{"compound": "tetragonal barium nitride BaN2", "space_group": "I4/mmm", "method": "r2SCAN+rVV10", "density [g/cm³]": 4.99, "states at Fermi level [per eV per atom]": 0.117}